Computed values

## MgS (space group P63mc)
PET-OMat-S+D3(BJ) (machine-learned potential) results
energy relative to the P42/mnm structure: -33.01 meV/atom